{"compound": "rhombohedral ZnAlPS", "space_group": "R3m", "method": "Boltzmann equation in r2SCAN+rVV10", "off-diagonal share of the lattice thermal conductivity at room temperature from r2SCAN Boltzmann transport [%]": 0.44, "maximum-to-minimum directional phonon thermal conductivity ratio at room temperature from vdW-corrected r²SCAN": 1.16, "lattice thermal conductivity along the least conductive direction at room temperature (dispersion-corrected r2SCAN) [W/m-K]": 20.72, "mean relative phonon linewidth at room temperature (dispersion-corrected r2SCAN) [%]": 0.8, "κl,avg (300 K, phonon BTE, r2SCAN) [W/m-K]": 22.94}
{"compound": "monoclinic Cu3TeS2", "space_group": "C2/m", "system": "(20-1) facet", "method": "DFT (r2SCAN)", "E_vac − EF [eV]": 5.18}
{"compound": "orthorhombic TiVP", "space_group": "Pnma", "method": "DFT (PBEsol)", "line resistivity at 8 nm linewidth and 300 K (square cross-section) [micro-ohm cm]": 47.3}
{"compound": "NiMnIn2O6", "space_group": "P21/c", "method": "r2SCAN+U", "modulus of elasticity in shear [GPa]": 87, "Young's modulus (Y) [GPa]": 227}
{"compound": "hexagonal AuInS2", "space_group": "P63/mmc", "method": "DFT (r2SCAN)", "a-axis lattice thermal conductivity at room temperature (r2SCAN, phonon BTE) [W/m-K]": 5.58, "BTE-calculated b-direction phonon thermal conductivity κph at room temperature in r2SCAN [W/m-K]": 5.58, "lattice contribution to the c-axis thermal conductivity at room temperature from Boltzmann transport theory at the r2SCAN level [W/m-K]": 13.09, "MFP below which phonons contribute 50% of κ_lat at room temperature (r²SCAN, BTE) [nm]": 66.1, "isotopically pure average lattice thermal conductivity at room temperature (r2SCAN, BTE) [W/m-K]": 8.12, "r2SCAN BTE 4ph share of heat-carrying phonon scattering at room temperature [%]": 11.1}
{"compound": "orthorhombic Co3AlSi5", "space_group": "Imm2", "method": "DFT (r2SCAN)", "a* minus b* in the CIE L*a*b* colour space": 10.3}
{"compound": "tetragonal Li2HgTl", "space_group": "P4/mmm", "system": "(110) facet", "method": "r2SCAN+rVV10", "surface energy [J/m^2]": 0.64}
{"compound": "orthorhombic Ti3Sn7O20", "space_group": "Cmmm", "method": "Boltzmann equation in the hybrid HSE06", "proportion of lattice thermal conductivity due to interband phonon tunnelling at room temperature (Boltzmann transport, HSE06) [%]": 5.29, "κL anisotropy (max/min) at room temperature from the HSE06 phonon BTE": 1.28, "smallest eigenvalue of the HSE06 κl tensor at room temperature [W/m-K]": 14.34, "mode-averaged relative phonon linewidth ⟨Γ/ω⟩ (HSE06 + BTE, 300 K) [%]": 1.50, "HSE06-BTE ⟨κl⟩ at room temperature [W/m-K]": 15.97}